Compound; Space group; Functional; Density of states within about 0.4 eV of the Fermi energy [states/eV per atom]; Mixing energy relative to WRhNi4 and WIrNi4 in the F-43m structure [meV/atom]
Ir3Ni16RhW4; P-43m, #215; PBEsol; 1.039; 0.334